Relaxed structures from a DFT study of the reaction H2* + O* → OH* + H* on Si-terminated Mo3Si(110) precovered with 14.8 Si per nm²

They can include metastable forms and reference structures, such as a clean host or a free molecule. Learned potentials proposed many of the starting structures, and made any amorphous part.

A slab (Mo48Si44), relaxed in rev-vdW-DF2 with the first 32 atoms held:
92
Lattice="11.9807 0 0 -3.9936 11.2955 0 0 0 27.5" pbc="T T F"
Si 5.99 0 6
Si 9.984 1.412 6
Si 1.997 2.824 6
Si 5.99 4.236 6
Si -1.997 5.648 6
Si 1.997 7.06 6
Si 5.99 8.472 6
Si -1.997 9.884 6
Mo 0.499 0.706 6.865
Mo 3.494 0.706 6.865
Mo -0.499 3.53 6.865
Mo 8.486 3.53 6.865
Mo 4.493 6.354 6.865
Mo 7.488 6.354 6.865
Mo 0.499 9.178 6.865
Mo 3.494 9.178 6.865
Mo 7.987 0.706 7.729
Mo 5.99 2.118 7.729
Mo 3.994 3.53 7.729
Mo 1.997 4.942 7.729
Mo 0 6.354 7.729
Mo -1.997 7.766 7.729
Mo 7.987 9.178 7.729
Mo 5.99 10.589 7.729
Mo 1.498 2.118 8.594
Mo 10.483 2.118 8.594
Mo 6.489 4.942 8.594
Mo 9.485 4.942 8.594
Mo 2.496 7.766 8.594
Mo 5.491 7.766 8.594
Mo -1.498 10.589 8.594
Mo 1.498 10.589 8.594
Si 0.007 0.002 9.439
Si 4.005 1.397 9.423
Si 3.998 5.651 9.437
Si 0.004 8.486 9.423
Si 3.988 9.874 9.437
Si 7.995 2.839 9.478
Si -0.018 4.233 9.461
Si 7.99 7.061 9.473
Mo 9.447 0.662 10.27
Mo 6.549 0.769 10.325
Mo 5.476 3.478 10.316
Mo 2.504 3.564 10.322
Mo 1.443 6.274 10.314
Mo -1.475 6.381 10.315
Mo -2.528 9.129 10.337
Mo 6.546 9.242 10.3
Mo 1.979 0.733 11.096
Mo 0.008 2.131 11.117
Mo 4.002 7.766 11.14
Mo 1.986 9.171 11.131
Mo 9.979 3.523 11.208
Mo 8.004 4.945 11.195
Mo 6.019 6.361 11.16
Mo -0.021 10.613 11.203
Mo 4.372 1.988 12.071
Mo 3.577 5.043 12.086
Mo -0.379 7.894 12.052
Mo 4.413 10.496 12.113
Mo 8.403 7.701 12.242
Mo 7.61 10.735 12.188
Mo 7.511 2.231 12.319
Mo 0.45 4.809 12.315
Si 9.951 1.296 12.609
Si 6.099 0.039 12.692
Si 1.961 6.962 12.664
Si 6.003 8.617 12.658
Si -2.056 9.824 12.745
Si 2.052 2.854 12.791
Si 5.89 4.14 12.782
Si -1.907 5.81 12.776
Si 4.736 6.672 13.61
Si 3.233 8.783 13.613
Si 1.235 0.796 13.689
Si 8.671 4.052 13.744
Si 7.141 6.02 13.713
Si 0.896 9.4 13.74
Si 3.593 0.156 13.814
Si -0.993 3.288 13.755
Si 3.99 3.466 14.25
Si 2.296 5.106 14.342
Si -1.903 8.037 14.307
Si 8.482 0.7 14.42
Si 5.546 1.671 14.431
Si 0.198 6.958 14.43
Si 7.225 9.575 14.499
Si 11.051 0.871 14.736
Si 4.83 9.767 14.988
Si 7.527 2.627 15.306
Si 0.2 4.756 15.286
Si 8.071 7.523 15.347
